Simulation summary

## Si₀.₅Ge₀.₅(001) 2×1, H-covered, strained to Si, −2.0%, reaction GeH4(g) + H* → GeH3* + H2(g) (exchange with a surface group; the molecule's Ge atom gives one of its own H atoms to the leaving group, and takes the surface's) at a surface Si atom, 2.36 nm² cell
transition-state theory on ωB97M-V//r²SCAN+rVV10 results
remark: not checked against measurements; a lower path may exist; one random arrangement of the alloy
base-10 logarithm of the per-site rate (s⁻¹, per free site) of barrier crossing from the gas at 1 Torr and 400 °C: -10.0
base-10 logarithm of the per-site rate (s⁻¹, per free site) of barrier crossing from the gas at 1 Torr and 600 °C: -6.5
base-10 logarithm of the per-site rate (s⁻¹, per free site) of barrier crossing from the gas at 1 Torr and 800 °C: -4.3
base-10 logarithm of the per-site rate (s⁻¹, per free site) of barrier crossing from the gas at 1 Torr and 1000 °C: -2.7
lg(k/s⁻¹), adsorbed state → TS, at 400 °C: -2.8
lg(k/s⁻¹), adsorbed state → TS, at 600 °C: 1.0

## α-cristobalite SiO2(101) with 4.9 single silanols per nm², reaction O-SiH3* + H2O → O-SiH2(OH)* + H2 (co-reactant's ligand exchange; following O-H* + SiH3(NiPr2) → O-SiH3* + HNiPr2; the grafted Si is bonded to one O of the surface), 1.63 nm² cell
transition-state theory on ωB97M-V//r²SCAN+rVV10 results
remark: r2SCAN+rVV10 missed its lab check on barriers
base-10 logarithm of the per-site rate (s⁻¹, per free site) of barrier crossing from the gas at 1 Torr and 100 °C: -10.8
base-10 logarithm of the per-site rate (s⁻¹, per free site) of barrier crossing from the gas at 1 Torr and 200 °C: -8.6
base-10 logarithm of the per-site rate (s⁻¹, per free site) of barrier crossing from the gas at 1 Torr and 300 °C: -7.2
base-10 logarithm of the per-site rate (s⁻¹, per free site) of barrier crossing from the gas at 1 Torr and 400 °C: -6.2
lg(k/s⁻¹), adsorbed state → TS, at 100 °C: -7.7
lg(k/s⁻¹), adsorbed state → TS, at 200 °C: -3.9

## hydrogen-passivated silicon (001) surface with 2×1 periodicity, reaction BCl3(g) + H* → BCl2* + HCl(g) (exchange with a surface group; the two bonds swap partners) at a surface Si atom, 2.36 nm² cell
transition-state theory on rev-vdW-DF2//r²SCAN+rVV10 results
remark: not checked against measurements
base-10 logarithm of the per-site rate (s⁻¹, per free site) of barrier crossing from the gas at 1 Torr and 400 °C: -6.4
base-10 logarithm of the per-site rate (s⁻¹, per free site) of barrier crossing from the gas at 1 Torr and 600 °C: -4.3
base-10 logarithm of the per-site rate (s⁻¹, per free site) of barrier crossing from the gas at 1 Torr and 800 °C: -3.0
base-10 logarithm of the per-site rate (s⁻¹, per free site) of barrier crossing from the gas at 1 Torr and 1000 °C: -2.0
lg(k/s⁻¹), adsorbed state → TS, at 400 °C: 2.4
lg(k/s⁻¹), adsorbed state → TS, at 600 °C: 4.7

## Ge(111) surface with Cl termination, reaction H(g) + Cl* → HCl(g) (abstraction by a radical) at a surface Ge atom, 1.25 nm² cell
transition-state theory on RPBE//r²SCAN+rVV10 results
remark: r2SCAN+rVV10 missed its lab check on barriers
base-10 logarithm of the per-site rate (s⁻¹, per free site) of barrier crossing from the gas at 1 Torr and 300 °C: 5.1
base-10 logarithm of the per-site rate (s⁻¹, per free site) of barrier crossing from the gas at 1 Torr and 400 °C: 5.3
base-10 logarithm of the per-site rate (s⁻¹, per free site) of barrier crossing from the gas at 1 Torr and 500 °C: 5.4